the gas-phase dissociative electron attachment e⁻ + InMe2(StBu) → InMe(StBu) + CH3⁻ by PBE0-D3(BJ)//ωB97X-D3(BJ) (remark: not checked against measurements) => thermochemical threshold energy at 0 K 2.62 eV
dissociative attachment of a free electron to MoO2Cl(NH2) (gas phase, products MoOCl(NH2)⁻ and O) by PBE0-D3(BJ)//ωB97X-D3(BJ) (remark: not checked against measurements) => thermochemical threshold energy at 0 K 4.89 eV
gas-phase dissociative ionization e⁻ + Co(CO)2(NO)(NCMe) → Co(CO)2(NO) + MeCN⁺ + 2 e⁻, NCMe: acetonitrile by PBE0-D3(BJ)//ωB97X-D3(BJ) (remark: not checked against measurements) => thermochemical threshold energy at 0 K 12.75 eV
the gas-phase dissociative ionization e⁻ + Ti(OEt)3 → Ti(OEt)2⁺ + OEt + 2 e⁻ by r²SCAN-D4//ωB97X-D3(BJ) (remark: not checked against measurements; a structure keeps a stray imaginary mode) => thermochemical threshold energy at 0 K 10.70 eV
the gas-phase ion-pair formation e⁻ + FeF2(CO)2 → FeF(CO)2⁺ + F⁻ + e⁻ by ωB97M-V//ωB97X-D3(BJ) (remark: not checked against measurements) => thermochemical threshold energy at 0 K 8.84 eV
gas-phase dissociative electron attachment e⁻ + Ru(EtCp)(CO) → Ru(CO)⁻ + EtCp by PBE0-D3(BJ)//ωB97X-D3(BJ) (remark: not checked against measurements) => thermochemical threshold energy at 0 K 2.46 eV
Cl⁻ + Al channel in DEA to gaseous AlCl by CCSD(T)//ωB97X-D3(BJ) (remark: not checked against measurements) => thermochemical threshold energy at 0 K 1.65 eV
the gas-phase dissociative ionization e⁻ + ZrCl3(NEtMe) → ZrCl3⁺ + NEtMe + 2 e⁻ by r²SCAN-D4//ωB97X-D3(BJ) (remark: not checked against measurements) => thermochemical threshold energy at 0 K 11.47 eV
gas-phase dissociative ionization e⁻ + GaMe(PH3) → GaMe⁺ + PH3 + 2 e⁻ by ωB97M-V//ωB97X-D3(BJ) (remark: not checked against measurements) => thermochemical threshold energy at 0 K 7.91 eV
the gas-phase dissociative electron attachment e⁻ + ZnCl(StBu) → Zn(StBu) + Cl⁻ by ωB97M-V//ωB97X-D3(BJ) (remark: not checked against measurements) => thermochemical threshold energy at 0 K 0.95 eV
the gas-phase dissociative ionization e⁻ + Re(O)Me → ReO + CH3⁺ + 2 e⁻ by r²SCAN-D4//ωB97X-D3(BJ) (remark: not checked against measurements; a ground state's spin is unsure; lacks the spin-orbit correction) => thermochemical threshold energy at 0 K 13.37 eV
the gas-phase dissociative ionization e⁻ + P(O)H2 → PH2⁺ + O + 2 e⁻ by B2GP-PLYP-D3(BJ)//ωB97X-D3(BJ) (remark: not checked against measurements) => thermochemical threshold energy at 0 K 14.38 eV
gas-phase dissociative electron attachment e⁻ + Se(OMe)2 → Se(OMe) + OCH3⁻ by CCSD(T)//ωB97X-D3(BJ) (remark: not checked against measurements) => thermochemical threshold energy at 0 K 0.96 eV
gas-phase dissociative electron attachment e⁻ + MgCl(NHtBu) → Mg(NHtBu)⁻ + Cl by B2GP-PLYP-D3(BJ)//ωB97X-D3(BJ) (remark: not checked against measurements) => thermochemical threshold energy at 0 K 3.81 eV
the gas-phase dissociative ionization e⁻ + HNO → NO + H⁺ + 2 e⁻ by CCSD(T)//ωB97X-D3(BJ) (remark: not checked against measurements) => thermochemical threshold energy at 0 K 15.60 eV
the gas-phase dissociative electron attachment e⁻ + 1,4-C6H4(NH2)2 → C6H6N⁻ (SMILES Nc1cc[c]cc1) + NH2, parent molecule: 1,4-diaminobenzene by PBE0-D3(BJ)//ωB97X-D3(BJ) (remark: not checked against measurements) => thermochemical threshold energy at 0 K 3.55 eV
dissociative electron ionisation of an isolated SeHCl molecule into SeCl⁺, atomic hydrogen and 2 outgoing electrons by ωB97M-V//ωB97X-D3(BJ) (remark: not checked against measurements) => thermochemical threshold energy at 0 K 12.30 eV
gas-phase dissociative ionization e⁻ + SiMe2(SiMe3) → SiMe2⁺ + SiMe3 + 2 e⁻ by B2GP-PLYP-D3(BJ)//ωB97X-D3(BJ) (remark: not checked against measurements) => thermochemical threshold energy at 0 K 10.05 eV
gas-phase reaction e + MoHCl3 → MoHCl2 + Cl⁺ + 2e by PBE0-D3(BJ)//ωB97X-D3(BJ) (remark: not checked against measurements) => thermochemical threshold energy at 0 K 16.85 eV
gas-phase dissociative ionization e⁻ + NHiPr → MeCH=NH + CH3⁺ + 2 e⁻, parent molecule: isopropylaminyl radical by B2GP-PLYP-D3(BJ)//ωB97X-D3(BJ) (remark: not checked against measurements) => thermochemical threshold energy at 0 K 10.41 eV
gas-phase dissociative ionization e⁻ + GaMe2Ph → GaMePh⁺ + CH3 + 2 e⁻ by ωB97M-V//ωB97X-D3(BJ) (remark: not checked against measurements) => thermochemical threshold energy at 0 K 9.10 eV
the gas-phase dissociative ionization e⁻ + NHBr → NBr + H⁺ + 2 e⁻ by ωB97M-V//ωB97X-D3(BJ) (remark: not checked against measurements) => thermochemical threshold energy at 0 K 16.88 eV
the gas-phase dissociative electron attachment e⁻ + SnH3(NHMe) → SnH3⁻ + NHMe by B2GP-PLYP-D3(BJ)//ωB97X-D3(BJ) (remark: not checked against measurements) => thermochemical threshold energy at 0 K 1.00 eV
the gas-phase dissociative ionization e⁻ + PH2(OSiMe3) → PH2 + OSiMe3⁺ (rearranged) + 2 e⁻ by ωB97M-V//ωB97X-D3(BJ) (remark: not checked against measurements) => thermochemical threshold energy at 0 K 9.94 eV
gas-phase dissociative electron attachment e⁻ + Si(allyl)F3 → Si(allyl)F2⁻ (rearranged) + F by PBE0-D3(BJ)//ωB97X-D3(BJ) (remark: not checked against measurements) => thermochemical threshold energy at 0 K 4.99 eV
gas-phase dissociative ionization e⁻ + SnMe(OH) → Sn(OH) + CH3⁺ + 2 e⁻ by B2GP-PLYP-D3(BJ)//ωB97X-D3(BJ) (remark: not checked against measurements) => thermochemical threshold energy at 0 K 12.19 eV
gas-phase dissociative electron attachment e⁻ + AlMe2(NMe3) → AlMe2⁻ + NMe3 by PBE0-D3(BJ)//ωB97X-D3(BJ) (remark: not checked against measurements) => thermochemical threshold energy at 0 K 0.22 eV
dissociative electron ionisation of an isolated GeBrI2 molecule into GeBrI⁺, atomic iodine and 2 outgoing electrons by r²SCAN-D4//ωB97X-D3(BJ) (remark: not checked against measurements) => thermochemical threshold energy at 0 K 10.28 eV
gas-phase dissociative ionization e⁻ + B(OEt)3 → B(OEt)2⁺ + OEt + 2 e⁻ by r²SCAN-D4//ωB97X-D3(BJ) (remark: not checked against measurements; a structure keeps a stray imaginary mode) => thermochemical threshold energy at 0 K 11.22 eV
the gas-phase dissociative ionization e⁻ + IrCl3 → IrCl2⁺ + Cl + 2 e⁻ by B2GP-PLYP-D3(BJ)//ωB97X-D3(BJ) (remark: not checked against measurements) => thermochemical threshold energy at 0 K 12.38 eV
the gas-phase dissociative electron attachment e⁻ + GaCl2(NEtMe) → GaCl2⁻ + NEtMe by ωB97M-V//ωB97X-D3(BJ) (remark: not checked against measurements) => thermochemical threshold energy at 0 K -0.01 eV
gas-phase dissociative electron attachment e⁻ + HfCp(OMe)3 → HfCp(OMe)2⁻ + OCH3 by r²SCAN-D4//ωB97X-D3(BJ) (remark: not checked against measurements) => thermochemical threshold energy at 0 K 4.65 eV